DFT results

| compound | space group | functional | real permittivity ε′ at 633 nm | imaginary permittivity ε″ at 633 nm |
|---|---|---|---|---|
| Mn2FeRu | F-43m | DFT (r2SCAN) | 1.1 | 27 |